Simulation summary

Ni$_{2}$Te$_{3}$ [R$\bar{3}$m] by r²SCAN+rVV10 -> density of states at the Fermi energy including spin-orbit interaction 0.56 per eV per atom
MgRhIrO$_{6}$ [P$\bar{3}$1c] by r²SCAN -> density of states at the Fermi energy including spin-orbit interaction 0.58 per eV per atom, E$_{coh}$ (SOC) 4.61 eV atom⁻¹
Ni3Sn2Se2 [R-3m] by r²SCAN -> density of states at the Fermi energy including spin-orbit interaction 0.53 per eV per atom
La$_{10}$Ge$_{3}$Sb$_{3}$ [P$\bar{6}$2m] by r²SCAN -> density of states at the Fermi energy including spin-orbit interaction 0.71 per eV per atom
TlCu$_{4}$Se$_{3}$ [P4/mmm] by r²SCAN -> density of states at the Fermi energy including spin-orbit interaction 0.35 per eV per atom
Y$_{2}$PdPt [P2$_{1}$/m] by r²SCAN -> density of states at the Fermi energy including spin-orbit interaction 0.64 per eV per atom
Ti6Mn5Ir [Immm] by r²SCAN -> density of states at the Fermi energy including spin-orbit interaction 0.66 per eV per atom, E$_{coh}$ (SOC) 4.52 eV atom⁻¹
SrPd4Sb2 [P42/mnm] by r²SCAN -> density of states at the Fermi energy including spin-orbit interaction 0.47 per eV per atom
Co2HfAl [Fm-3m] by r²SCAN -> density of states at the Fermi energy including spin-orbit interaction 0.23 per eV per atom, E$_{coh}$ (SOC) 5.28 eV atom⁻¹
Hf$_{3}$Si$_{2}$ [P4/mbm] by r²SCAN -> density of states at the Fermi energy including spin-orbit interaction 0.64 per eV per atom, E$_{coh}$ (SOC) 6.32 eV atom⁻¹
HfRuPdGa [I$\bar{4}$m2] by r²SCAN -> density of states at the Fermi energy including spin-orbit interaction 0.25 per eV per atom
Ti$_{6}$Ru$_{5}$Ir [Immm] by r²SCAN -> density of states at the Fermi energy including spin-orbit interaction 0.24 per eV per atom, E$_{coh}$ (SOC) 6.26 eV atom⁻¹